Simulation summary

## Mn6FeCo5 in Immm, (001) surface, 17.8 Å film
GGA-PBEsol results
magnetic moment: 1.89 μ_B/atom

## Np-Ir-Sn compound NpIrSn in #189, (10-10) facet, thickness t = 6.3 Å
GGA-PBEsol results
magnetic moment: 1.22 μ_B/atom